DFT results

We ran DFT (PBE) on tetragonal RhPtGa2 [P4/mmm] and found that its density of states within about 0.2 eV of the Fermi energy is 0.438 states/eV per atom and its average band velocity magnitude at EF is 5.615 10⁵ m/s.
We ran rSCAN on δ-WN [P-6m2] and found that its density of states within about 0.2 eV of the Fermi energy is 0.506 states/eV per atom and its average band velocity magnitude at EF is 7.147 10⁵ m/s.